Computed values

Crystal & Symmetry & System & Theory & Remark & Result \\
\hline
Na$_{2}$CdSTe & P3m1 & +3.38% [1-100]/[0001] shear strain & hybrid DFT (HSE06) & - & average nearest-neighbor distance 2.731 Å; distance from sulfur to the closest atom in its first coordination shell 2.540 Å; maximum distance from S to its first-shell neighbors 3.046 Å \\
SnTe$_{2}$ & P-3m1 & - & r2SCAN+rVV10 & doubtful & Fermi velocity averaged over the Fermi surface 7.028 10⁵ m/s \\
Zn$_{4}$AlGa$_{3}$O$_{10}$ & Fmm2 & - & DFT (PBEsol) & - & heat of formation -1.68 eV/atom \\
LaZnAsO & R-3m & - & DFT-LDA & doubtful: it includes the strain energy of another functional's geometry & heat of formation -1.94 eV/atom \\
Ag$_{2}$CuSn & Imm2 & - & DFT-LDA & - & density of states within about 0.2 eV of the Fermi energy 0.254 states/eV per atom; Fermi velocity averaged over the Fermi surface 9.312 10⁵ m/s \\
Ta2TiVC4 & Pmm2 & - & DFT (r2SCAN) & - & heat of formation -0.23 eV/atom \\
ZnAlPSe & R3m & - & DFT (r2SCAN) & - & theoretical direct gap E$_{g}$,dir 2.640 eV \\
MgTl2Se4 & R-3m & - & r2SCAN+rVV10 & doubtful: it includes the strain energy of another functional's geometry & heat of formation -0.58 eV/atom \\
Ruddlesden-Popper Sr$_{2}$TiO$_{4}$ & I4/mmm & +3.6% [110]/[001] shear strain & rigid-ion Morse (force field) & - & strain-induced change in total energy 2.731 meV atom⁻¹; shearing stress (τ) 1.768 GPa \\
BaHfAs$_{2}$O$_{8}$ & C2/m & fixed BaHfP$_{2}$O$_{8}$ cell & DFT (PBEsol) & doubtful: two programs disagree under PBEsol & theoretical direct gap E$_{g}$,dir 4.208 eV \\
ZrIn$_{2}$Ga & I4/mmm & under an applied pressure of 1.5 GPa & DFT (PBEsol) & - & min. optical phonon freq. at Γ (imag. as negative) 91.17 1/cm \\
YWN3 & P21/m & - & hybrid DFT (HSE06) & - & theoretical direct gap E$_{g}$,dir 2.338 eV \\
Cs2SbF5 & Cmcm & - & GW (G0W0 from r2SCAN) & - & theoretical energy band gap 7.75 eV \\
ordered Cd$_{0.4}$Hg$_{0.6}$S & R3m & - & PET-MAD-S 1.6+D3(BJ) (machine-learned potential) & - & directionally averaged lattice thermal conductivity κ$_{L}$ at room temperature 0.774 W m⁻¹ K⁻¹; in-plane (⊥ c) lattice thermal conductivity at room temperature 0.918 W m⁻¹ K⁻¹; orientation-averaged phonon thermal conductivity at room temperature for isotopically pure material 0.779 W m⁻¹ K⁻¹ \\
Ga2Sc3N5 & R3m & - & DFT (PBEsol) & - & theoretical direct gap E$_{g}$,dir 2.291 eV \\
Ag$_{2}$ScInS$_{4}$ & I-4 & +3.6% [001]/[100] shear strain & PBEsol0+SOC & - & theoretical energy band gap 3.16 eV \\